r2SCAN meta-GGA gives an In atom (bonded to 5 O; to 6 O without the defect; 3.82 Å from the defect) at interstitial H (charge +1; as a hydroxyl; nearest metals Zn at 2.5 Å, In at 2.8 Å, In at 2.9 Å, In at 3.0 Å and In at 3.0 Å) in non-crystalline In–Ga–Zn oxide with [In]:[Ga]:[Zn] = 10:1:1 (remark: such values missed their lab check, which had only other elements; a learned potential made the glass; the structure isn't a minimum in HSE06; includes a lasting rearrangement of the glass; the sign means little, as η is near 1) a quadrupole coupling C_Q of ¹¹⁵In of -267 MHz and a field-gradient asymmetry η of 0.92.

HSE06 on r2SCAN geometries predicts that an In atom (neighbours O at 2.10, 2.11, 2.17, 2.18, 2.19 and 2.21 Å; nearest metal Ga at 3.12 Å; 2.53 Å from the defect) at interstitial H (charge +1; as a hydroxyl; nearest metals In at 2.5 Å, Ga at 2.7 Å, In at 2.7 Å, In at 2.8 Å and Ga at 2.9 Å) in amorphous indium gallium oxide with an atomic In:Ga ratio of 1:1 (remark: such values missed their lab check, which had only other elements; a learned potential made the glass) has a quadrupole coupling C_Q of ¹¹⁵In of 113 MHz and a field-gradient asymmetry η of 0.65.

LAK on r2SCAN geometries predicts that an In atom (bonded to 7 O; to 6 O without the defect; 3.64 Å from the defect) at interstitial H (charge -1; as a hydroxyl; nearest metals In at 2.5 Å, In at 2.7 Å, In at 2.7 Å, In at 2.7 Å and In at 2.8 Å) in amorphous indium gallium oxide with an atomic In:Ga ratio of 2:1 (remark: such values missed their lab check, which had only other elements; a learned potential made the glass; metals trap two of the electrons, and in HSE06 such forms are almost never as stable as charge +1; includes a lasting rearrangement of the glass; the sign means little, as η is near 1) has a quadrupole coupling C_Q of ¹¹⁵In of -158 MHz.

LAK on r2SCAN geometries predicts that an In atom (bonded to 5 O; 3.42 Å from the defect) at an O vacancy (charge +2; the missing O was bonded to 1 In and 2 Ga; nearest metals Ga at 1.7 Å, In at 2.4 Å, Ga at 2.9 Å, Ga at 3.0 Å and In at 3.4 Å) in non-crystalline In–Ga–Zn oxide with [In]:[Ga]:[Zn] = 3:2:1 (remark: such values missed their lab check, which had only other elements; a learned potential made the glass; includes a lasting rearrangement of the glass) has a quadrupole coupling C_Q of ¹¹⁵In of -74 MHz.

r2SCAN with semicore states gives an In atom (bonded to 5 O at 2.05 to 2.30 Å) in glassy In$_2$O$_3$ (undefected host, quenched structure no. 5) (remark: such values missed their lab check, which had only other elements; a learned potential made the glass) a quadrupole coupling C_Q of ¹¹⁵In of 272 MHz.

HSE06 on r2SCAN geometries predicts that an In atom (bonded to 6 O; 3.92 Å from the defect) at an O vacancy holding one H (charge -1; as H on metal; the missing O was bonded to 1 In, 1 Ga and 2 Zn; nearest metals Zn at 1.8 Å, Zn at 1.9 Å, Ga at 2.1 Å, In at 2.4 Å and In at 3.4 Å) in non-crystalline In–Ga–Zn oxide with [In]:[Ga]:[Zn] = 2:3:1 (remark: such values missed their lab check, which had only other elements; a learned potential made the glass; metals trap two of the electrons, and in HSE06 such forms are almost never as stable as charge +1; the sign means little, as η is near 1) has a quadrupole coupling C_Q of ¹¹⁵In of -301 MHz.

r2SCAN with semicore states gives an In atom (bonded to 6 O at 2.10 to 2.28 Å) in amorphous In-Ga oxide (In:Ga = 3:1) (defect-free, quenched sample 5) (remark: such values missed their lab check, which had only other elements; a learned potential made the glass) a quadrupole coupling C_Q of ¹¹⁵In of -211 MHz.

r2SCAN with semicore states predicts that an In atom (bonded to 5 O at 2.12 to 2.22 Å) in amorphous indium zinc oxide with an atomic In:Zn ratio of 5:1 (undefected host, quenched structure no. 4) (remark: such values missed their lab check, which had only other elements; a learned potential made the glass) has a quadrupole coupling C_Q of ¹¹⁵In of 225 MHz.